Computed values

1. cubic F6HfSr (space group Fm-3m, no. 225), started as Fm-3m: DD-r²SCANH calculated bandgap 13.60 eV
2. rhombohedral AlAs7Ga5In (space group R3m, no. 160): MS-B86bl calculated bandgap 0.44 eV
3. tetragonal Fr2I2K2O (space group I4/mmm, no. 139): DFT-HSE06 calculated bandgap 2.33 eV
4. orthorhombic AuCu3In2 (space group Amm2, no. 38): DFT-r2SCAN calculated bandgap 0.00 eV
5. Sr2BiTaO6 (space group R-3): optB88-vdW calculated bandgap 2.48 eV
6. hexagonal Ni2PtZn3Zr3 (space group P-62m, no. 189): DFT (LDA) calculated bandgap 0.00 eV
7. W5GeSi4 (space group P4/mmm): DFT (LDA) calculated bandgap 0.00 eV
8. In3Al2P2Sb3 (space group R3m), +1.5% uniaxial strain along [1-100]: DFT-HSE06 calculated bandgap 0.00 eV
9. Cu3TaS4 (space group P-43m): DFT-HSE06 calculated bandgap 1.47 eV [expt.: band gap 2.75 eV (sulvanite)]
10. AlPtNiZn (space group I-4m2): DFT-HSE06 calculated bandgap 0.00 eV
11. rhombohedral magnesium carbodiimide (MgCN2) (space group R-3m, no. 166): evGW@r²SCAN calculated bandgap 7.15 eV
12. RbNaH2I4 (space group I222): HISS calculated bandgap 4.94 eV
13. hexagonal N2TeZr2 (space group P63/mmc, no. 194), +1% biaxial strain in the (0001) plane: MS-PBEl calculated bandgap 0.00 eV
14. LiCd2AlSe4 (space group I-42m): r²SCAN+D3(BJ) calculated bandgap 2.25 eV
15. CaZrF6 (space group Fm-3m), on the lattice of CaTiF6: DD-r²SCANH calculated bandgap 13.79 eV
16. Hf2N2Te (space group Immm): LC-ωPBE calculated bandgap 6.39 eV
17. VTaSi (space group P4/nmm): DFT-HSE06 calculated bandgap 0.00 eV
18. tetragonal S5Sr4Zn (space group I4/mmm, no. 139): evGW@r²SCAN calculated bandgap 3.05 eV
19. orthorhombic ordered In0.8Al0.2P0.6Sb0.4 (space group Imm2, no. 44), at 4 GPa: DFT-HSE06 calculated bandgap 0.98 eV
20. orthorhombic CuP3Si2 (space group Imm2, no. 44): PBE0 calculated bandgap 1.01 eV
21. monoclinic PtS3SeSn (space group Cm, no. 8), +1% uniaxial strain along [001]: MS-PBEl calculated bandgap 0.77 eV
22. cubic AgCuInZn (space group F-43m, no. 216): HSE12 calculated bandgap 0.00 eV
23. tetragonal CdF4In2 (space group I4/mmm, no. 139): vdW-DF2 calculated bandgap 1.78 eV
24. tetragonal AlAuTe2 (space group I-42d, no. 122): DFT-HSE06 calculated bandgap 1.16 eV
25. LuScIn (space group P4/nmm): HISS calculated bandgap 0.00 eV
26. tetragonal ordered MgHf0.5Zr0.5Pt2 (space group P4/mmm, no. 123): HSEsol+SOC calculated bandgap 0.00 eV
27. monoclinic ordered HgSe0.6Te0.4 (space group C2/m, no. 12): r²SCAN+SOC calculated bandgap 0.00 eV
28. LaBiTiAlO6 (space group R3): DFT-HSE06 calculated bandgap 1.74 eV
29. tetragonal ordered In0.25Ga0.5Al0.25Sb (space group P-42m, no. 111), -1% biaxial strain in the (001) plane: DFT-HSE06 calculated bandgap 0.83 eV
30. Sr2CAs2ClBr (space group Cm), -1.5% uniaxial strain along [010]: DFT-r2SCAN calculated bandgap 1.47 eV
31. monoclinic PbSn2Ta9 (space group C2/m, no. 12), -2.4% biaxial strain in the (100) plane: HSE03+SOC calculated bandgap 0.00 eV
32. monoclinic OTa6 (space group C2/m, no. 12): DFT-HSE06 calculated bandgap 0.00 eV